Calculated properties

Al₂LiSbTe₂ (No. 119), (001)-oriented surface, atoms: as cut by band alignment in G0W0 (on r2SCAN's bands) => G0W0 ionization potential 3.60 eV, electron affinity χ at the G_0W_0 level 1.12 eV
NaYTe2 (R-3m), (10-14) surface by band alignment in G0W0 (on r2SCAN's bands) (remark: about 1.7 eV less on a face of like energy) => G0W0 ionization potential 5.87 eV, G0W0 electron affinity of the most stable surface 3.43 eV
InGa3(BO3)4 (C2/c), (11-1) surface by band alignment in G0W0 (on r2SCAN's bands) => G0W0 ionization potential 9.79 eV, G0W0 electron affinity of the most stable surface 3.93 eV
Sn₂Mg₆NaK₂RbO₁₂ (No. 12), (001)-oriented surface by G0W0@r2SCAN, with the vacuum from r2SCAN => G0W0 ionization potential 2.79 eV, electron affinity χ at the G_0W_0 level -3.28 eV
AgCs₂I₃ (No. 62), (013)-oriented surface, against: Si by band alignment in G0W0 (on r2SCAN's bands) (remark: about 0.3 eV more on a face of like energy) => G0W0 ionization potential 6.64 eV, electron affinity χ at the G_0W_0 level 1.93 eV, G0W0 valence band offset Ev(Si) − Ev(material) for the most stable surface 0.71 eV, minimum band offset relative to Si (G0W0) 0.71 eV
AuCs₄I₃ (No. 123), (110)-oriented surface, against: Si by band alignment in G0W0 (on r2SCAN's bands) => G0W0 ionization potential 6.14 eV, electron affinity χ at the G_0W_0 level 1.35 eV, CBO vs Si (G0W0, most stable face) 3.27 eV, G0W0 valence band offset Ev(Si) − Ev(material) for the most stable surface 0.21 eV, minimum band offset relative to Si (G0W0) 0.21 eV
GaSbO₄ (No. 14), (111̄)-oriented surface by band alignment in G0W0 (on r2SCAN's bands) => G0W0 ionization potential 9.63 eV, G0W0 electron affinity of the most stable surface 5.89 eV
Ba₂KPCl₂ (No. 194), (0001)-oriented surface by G0W0@r2SCAN, with the vacuum from r2SCAN => G0W0 ionization potential 1.93 eV, electron affinity χ at the G_0W_0 level -0.70 eV
Ga₄O₅F₂ (No. 12), (001)-oriented surface by band alignment in G0W0 (on r2SCAN's bands) => G0W0 ionization potential 11.78 eV, G0W0 electron affinity of the most stable surface 6.56 eV
Fr₂O (No. 166), (0001)-oriented surface by band alignment in G0W0 (on r2SCAN's bands) => G0W0 ionization potential 2.89 eV, electron affinity χ at the G_0W_0 level 1.14 eV
HfRaN₂ (No. 129), (001)-oriented surface by band alignment in G0W0 (on r2SCAN's bands) => G0W0 ionization potential 2.36 eV, G0W0 electron affinity of the most stable surface 0.15 eV
HoAlTeO6 (P312), (2-1-12) surface by band alignment in G0W0 (on r2SCAN's bands) (remark: 4f levels left out) => G0W0 ionization potential 9.70 eV, G0W0 electron affinity of the most stable surface 3.23 eV